As1 Cl3 O1 (P2_1/m, No. 11) by rev-vdW-DF2 → E_form -0.72 eV atom⁻¹
Ca1 F6 Fe1 (P-1, No. 2), element: Li by r2SCAN+U → average voltage V_ave on Li uptake 6.31 V, specific capacity Q at full Li insertion 124 mAh/g
Bi2FeAlO6 (P21/c) by r2SCAN+U → density 8.64 g cm⁻³
F2 Li6 Mg1 Mo1 O6 (Fm-3m, No. 225) by hybrid DFT (HSE06) → calculated electronic band gap 3.93 eV
Ba1 Cr1 F7 Fe1 (C2, No. 5) by DFT (r2SCAN) → calculated electronic band gap 1.05 eV
Ca6MgCd2 (Immm) by DFT (r2SCAN) → density 2.60 g cm⁻³, energy above the convex hull of competing phases 20 meV/atom, crystal binding energy relative to isolated atoms 1.99 eV atom⁻¹, DOS(E_F) 0.97 per eV per atom
LaCoAlCmO6 (R3, No. 146) by r2SCAN+U → density 8.72 g cm⁻³, energy above the convex hull of competing phases 23 meV/atom
Bi1 S3 Y1 (Pnma, No. 62) by HSE06+D3 → net magnetic moment μ 0.00 μB per atom
Li3 O8 V5 (P2, No. 3) by r2SCAN+U → density 4.57 g cm⁻³, energy above the convex hull of competing phases 5 meV/atom
BiGeTe3 (P-31m) by hybrid DFT (HSE06) → calculated lowest direct bandgap 0.83 eV
Ni6AlSe2 (I-4m2), no spin by DFT (PBE) → bulk modulus K 130 GPa
Li4 O8 V3 (P1, No. 1) by r2SCAN+U → highest magnetic moment on any atom 0.75 μB, net magnetization 0.09 T, energy of the lowest non-ferromagnetic order relative to the ferromagnetic state -18 meV per magnetic atom